Simulation summary

When VWO4 (space group P21212) is calculated with DFT (r2SCAN), the energy of formation is -2.4 eV per atom. When Cr3F8 (space group Immm) is calculated with DFT (r2SCAN), the largest atomic moment is 3.01 μB, the magnetisation is 0.00 T and the lead of parallel spins over the best other order is -7 meV per magnetic atom. When Li2Eu2H5F (space group P4/mmm) is calculated with DFT (r2SCAN), the largest atomic moment is 6.81 μB, the magnetisation is 1.55 T, the size of the spin polarisation at Fermi level is 100 % and the lead of parallel spins over the best other order is 12 meV per magnetic atom. We ran r2SCAN+rVV10 on ZrBrCl2 (space group Pmmn) and found that its energy of formation is -1.9 eV per atom. We ran r2SCAN+rVV10 on LiTaOF4 (space group I-4) and found that its net moment is 0.0 μB per atom. We ran DFT (r2SCAN) on YBeB2 (space group Pbam) and found that its energy of formation is -0.3 eV per atom. We ran DFT (r2SCAN) on Ta2WN2 (space group I4/mmm) and found that its energy of formation is -1.0 eV per atom. When AlPO4 (space group C2) is calculated with hybrid DFT (HSE06), the calculated band gap is 7.5 eV. Experimentally, AlPO4 (phase not stated) has an optical gap of 8.1 eV. We ran DFT (r2SCAN) on SrRu2P2 (space group I4/mmm) and found that its density is 6.34 g/cm³, its energy above competing phases is -222 meV/atom, its cohesive energy is 5.28 eV/atom and its states at Fermi level is 0.31 per eV per atom. We ran DFT (r2SCAN) on BiCdO2F (space group P21/m) and found that its energy of formation is -1.6 eV per atom. We ran r2SCAN+rVV10 on AgPbOBr (space group P4/nmm) and found that its energy of formation is -0.8 eV per atom. We ran DFT (r2SCAN) on TiW (space group Fd-3m) and found that its density is 11.93 g/cm³, its cohesive energy is 6.34 eV/atom and its states at Fermi level is 1.38 per eV per atom.